Task: estimate the HSE12 result for MoTaTi₂C₃ in #2 (ordered P1̄ structure with 80% unlike-atom pairs).
Answer: DOS within ~0.4 eV of E_F 0.303 states/eV per atom